[r2SCAN meta-GGA] Rb2NbI6 [#225]: formation energy = -1.24 eV atom⁻¹